Simulation summary

[r2SCAN+rVV10 on rescaled r2SCAN geometries] Ta2C (P-3m1), H trapped at a vacancy of C, H at a site neighboring 6 Ta (remark: not checked against measurements): binding energy of interstitial hydrogen to the vacancy excluding ZPE (positive for attraction) = 0.47 eV, H–vacancy binding energy (relative to interstitial H, positive for attraction, with r2SCAN ZPE correction) = 0.59 eV
[RPBE on rescaled r2SCAN geometries] VSi2 (P6_222), H trapped at a vacancy of Si, H with 2 V and 1 Si neighbors (remark: not checked against measurements): binding energy of interstitial hydrogen to the vacancy excluding ZPE (positive for attraction) = 0.93 eV, H–vacancy binding energy (relative to interstitial H, positive for attraction, with r2SCAN ZPE correction) = 0.99 eV
[PBEsol on rescaled r2SCAN geometries] MoC (P-6m2), H trapped at a vacancy of C, H with 6 Mo and 8 C neighbors (remark: not checked against measurements): binding energy of interstitial hydrogen to the vacancy excluding ZPE (positive for attraction) = 0.62 eV, H–vacancy binding energy (relative to interstitial H, positive for attraction, with r2SCAN ZPE correction) = 0.76 eV
[RPBE on rescaled r2SCAN geometries] TiSi (Pnma), H trapped at a vacancy of Ti, H with 3 Ti and 4 Si neighbors (remark: not checked against measurements): binding energy of interstitial hydrogen to the vacancy excluding ZPE (positive for attraction) = 0.25 eV, H–vacancy binding energy (relative to interstitial H, positive for attraction, with r2SCAN ZPE correction) = 0.27 eV